Simulation summary

HSE06 predicts that NbPt3 (Pm-3m) has an electronic density of states near the Fermi level (within about 0.4 eV) of 0.948 states/eV per atom and a highest phonon frequency at q = 0 for the cell used in the calculation of 168.0 cm⁻¹.
GGA-PBEsol gives RbLiSO4 (F-43m) (remark: doubtful) a directionally averaged hole effective mass (harmonic mean) of 2.636 m₀.